Calculated properties

Bi2MgTe4 (space group R-3m) was studied in r2SCAN and r2SCAN+rVV10, where its highest polar longitudinal frequency equals 237 cm-1.

BaMg2BiSb (space group P3m1, no. 156) was studied in r2SCAN and r2SCAN+rVV10, where its highest polar longitudinal frequency equals 256 cm-1.

Within r2SCAN, CuGaCl4 (space group P-42c) is found to have a highest polar longitudinal frequency of 382 cm-1.

Sr4IrO6 (space group R-3c, no. 167) was studied in PBEsol+U, where its highest polar longitudinal frequency equals 551 cm-1.

Ba2V(BO3)2 (space group C2/m, no. 12) was studied in r2SCAN+U and HSE06, where its highest polar longitudinal frequency equals 1339 cm-1.

LiMnO2 (space group Pmmn, no. 59) was studied in r2SCAN+U and HSE06, where its highest polar longitudinal frequency equals 769 cm-1.

Gd4Ga2O9 (space group P21/c) was studied in r2SCAN and HSE06, where its highest polar longitudinal frequency equals 794 cm-1.

InGeS3 (space group P-31m, no. 162) was studied in r2SCAN and r2SCAN+rVV10, where its highest polar longitudinal frequency equals 415 cm-1.

Within r2SCAN+U and HSE06, Ni3TeO6 (space group R3, no. 146) is found to have a highest polar longitudinal frequency of 707 cm-1.

MgFeTeO6 (space group P312, no. 149) was studied in r2SCAN+U and HSE06, where its highest polar longitudinal frequency equals 725 cm-1.

Ca2P2O7 (space group C2/m, no. 12) was studied in r2SCAN, where its highest polar longitudinal frequency equals 1217 cm-1.

Within r2SCAN, YAlGeO5 (space group Pbam, no. 55) is found to have a highest polar longitudinal frequency of 861 cm-1.